We ran HISS + transition-state theory with a kT/h prefactor on model 2 of the a-HfO$_2$/a-SiO$_2$ interface with a nearby oxygen vacancy (1.2 Å into the amorphous SiO2 from interface 1, total charge 0, reaction: Si-Si + HF → Si-F + H-Si) (remark: one path at one site in one model; an end point may not be fully relaxed; may include a change elsewhere in the stack; the products have a lower arrangement; not checked against measurements) and found that its decadic logarithm of the ZPVE-corrected rate constant of the reverse reaction in s⁻¹ at 125 °C is -13.4 and its decadic logarithm of the ZPVE-corrected rate constant of the reverse reaction in s⁻¹ at 400 °C is -2.4.
We ran HSE06 + transition-state theory with a kT/h prefactor on a Si dangling bond (backed by two Ge and one O) near the interface of HfO2/SiO2 on Si0.75Ge0.25(001) strained to Si (0.4 Å into the Si0.75Ge0.25 from interface 4, the lower (001) face of Si0.75Ge0.25 against SiO2, total charge 0, reaction: Si• + HF → Si-F + H) (remark: one path at one site in one model; the released atom ends up bonded, not free; an end point may not be fully relaxed; more than one step, with one saddle converged; not checked against measurements) and found that its decadic logarithm of the ZPVE-corrected rate constant of the reverse reaction in s⁻¹ at 125 °C is -19.3 and its decadic logarithm of the ZPVE-corrected rate constant of the reverse reaction in s⁻¹ at 400 °C is -5.9.